Computed values

bare C54-phase TiSi2(001), reaction Ru(tmm)(CO)3 → Ru(tmm)(CO)2* + CO* (Ru(tmm)(CO)3 = tricarbonyl(trimethylenemethane)ruthenium) at a full inhibitor layer of butanethiol (bound by BuSH → C4H9S* + H*; 5.1 per nm²), 1.57 nm² cell, gas at 10 Pa by transition-state theory on r2SCAN+rVV10 (remark: not checked against measurements; a surface atom is drawn up, over an unknown barrier; from a constrained structure, not a true saddle; other bonds change too; the final products' energy is unknown; the slab has a lower form; with estimated vibrations) -> log10 of the net rate per site in s⁻¹, ignoring competing reactions (150 °C) -44.7, log10 of the net rate per site in s⁻¹, ignoring competing reactions (250 °C) -36.6, log10 of the net rate per site in s⁻¹, ignoring competing reactions (350 °C) -31.0
amorphous SiO2 with 2.1 OSiMe3 and 2.1 OH per nm², O atom (in O4Ru; bonded to Ru, and to C of the surface) of reacted RuO4 (turned into CH3O4Ru (with CH3 from the slab, on Si)), coverage 0.69 per nm² by r2SCAN on r2SCAN+rVV10 geometries (remark: one small patch, and a learned potential made the glass; the surface is metastable, as it has a lower form; other products may be lower) -> Bader charge of O (ground state) -0.90 e, Bader charge of O (with the core hole, counting its charge) -0.59 e, adsorbate's gain of Bader electrons with the core hole (which overstates the charge transfer) 0.30
non-crystalline In–Ga–Zn oxide with [In]:[Ga]:[Zn] = 3:1:2, O atom (bonded to 2 In and 2 Zn; 3.64 Å from the defect) at an O vacancy holding one H (charge +1; as H on metal; the missing O was bonded to 2 In, 1 Ga and 1 Zn; nearest metals Zn at 1.8 Å, In at 2.0 Å, In at 2.1 Å, Ga at 2.8 Å and Ga at 3.5 Å) by DFT-r2SCAN (remark: not checked against measurements; a learned potential made the glass; without the cell's charged background, about 0.2 eV higher per unit of positive charge; with the core hole its sign may differ) -> initial-state O 1s binding-energy shift (relative to its element's mean in the defect-free film) -0.16 eV, initial-state O 1s binding-energy shift (relative to the same atom without the defect) -0.11 eV
a-InGaZnO4 at a low density of 4.75 g/cm³, O atom (of a hydroxyl; neighbours Zn at 2.12 Å (which has 3 O), In at 2.18 Å (5 O), In at 2.32 Å (5 O); H at 0.967 Å; 0.97 Å from the defect) at interstitial H (charge -1; as a hydroxyl; nearest metals In at 2.5 Å, Zn at 2.6 Å, In at 2.8 Å, Zn at 2.8 Å and Zn at 2.8 Å) by LAK on r2SCAN geometries (remark: such values missed their lab check; a learned potential made the glass; metals trap two of the electrons, and in HSE06 such forms are almost never as stable as charge +1; includes a lasting rearrangement of the glass) -> quadrupole coupling C_Q of ¹⁷O -6.80 MHz, field-gradient asymmetry η 0.14